DFT results

compound & symmetry & method & remark & result \\
\hline
triclinic C6H11Cd2Cl5N2O3 & P-1 & r2SCAN+rVV10 & - & average volume of nitrogen atoms by Bader partitioning 11.3 Å³; average volume of hydrogen atoms by Bader partitioning 4.6 Å³; average volume of cadmium atoms by Bader partitioning 15.7 Å³; average volume of carbon atoms by Bader partitioning 9.0 Å³; average volume of oxygen atoms by Bader partitioning 17.3 Å³; average volume of chlorine atoms by Bader partitioning 30.9 Å³ \\
tetragonal La3CrN5 & I4/mcm & r2SCAN+SOC & - & spin-splitting energy ΔE (VB) 0.00 meV; coefficient α of the SOC-induced valence-band spin splitting 0.00 eV Å; SOC-induced conduction-band spin splitting 0.00 meV; coefficient α of the linear-in-k spin splitting in the conduction band 0.00 eV Å \\
monoclinic RbLiCd2Cl6 & C2/c & r2SCAN+rVV10 & - & absolute value of eQV_zz/h at the lithium nucleus 0.046 MHz; highest Li NQR frequency 0.024 MHz; V_zz(Cd) -6.10 ×10²¹ V/m²; Cd quadrupolar asymmetry parameter η_Q 0.98 \\
tetragonal MgRhPt6 & P4/mmm & r2SCAN & - & enthalpy of formation -0.31 eV/atom \\
monoclinic TlUSe2Cl & P21/m & r2SCAN+rVV10 shifted to the HSE06 gap & - & n_c(589 nm) 2.30; refractive index at 589 nm normal to the bc plane 2.49; n_b(589 nm) 2.77 \\
rhombohedral Na2SiTeO6 & R3 & r2SCAN & - & electron effective mass m* 0.57 m_e \\
monoclinic La3Ni2Ga & P21/c & r2SCAN & - & plasma frequency ω_p 1.58 eV; v_F,rms 1.62 ×10⁵ m/s; ρ_0 × λ 34.4 ×10⁻¹⁶ Ω m²; lowest free-carrier plasma energy 1.49 eV; largest principal plasma frequency 1.65 eV; resistivity–mean free path product along the best axis 30.6 ×10⁻¹⁶ Ω m² \\
trigonal SrMgAg2Al2 & P-3m1 & r2SCAN & - & absolute value of eQV_zz/h at the magnesium nucleus 3.10 MHz; highest Mg NQR frequency 0.930 MHz; V_zz(Ag) 3.34 ×10²¹ V/m²; Ag quadrupolar asymmetry parameter η_Q 0.00; V_zz(Al) 1.66 ×10²¹ V/m²; Al quadrupolar asymmetry parameter η_Q 0.00 \\
monoclinic titanium pyroarsenate (TiAs2O7) & C2/c & GW (G0W0 from r2SCAN) & - & calculated band gap E_g 5.24 eV \\
PmCuOS & P4/nmm & r2SCAN shifted to the HSE06 gap & 4f levels left out & direct absorption edge (α = 1 μm⁻¹) 2.90 eV; calculated absorption edge offset above E_g 0.06 eV; direct absorption edge (α = 10 μm⁻¹) 3.73 eV; absorption coefficient at 589 nm from direct transitions 0.00 per μm; maximum theoretical PV efficiency for a 0.5-micrometer-thick absorber (direct absorption only) 5.4 % \\
tetragonal Ag2Cu2TiS4 & I-42m & HSE06 & - & calculated minimum vertical gap between the valence and conduction bands 2.77 eV; calculated electronic band gap E_g with SOC included 2.48 eV \\
triclinic Na5U2Cl12 & P-1 & HSE06 & - & size of the largest magnetic moment inside any uranium atomic sphere 2.29 μ_B \\